| compound | symmetry | method | work of adhesion to Al(111) by r2SCAN+rVV10 [J/m²] | wetting ratio with Al(111) by r2SCAN+rVV10 |
|---|---|---|---|---|
| Sr$_{7}$In$_{3}$O$_{2}$ | Cmmm, orthorhombic | r2SCAN+rVV10 | 1.29 | 0.59 |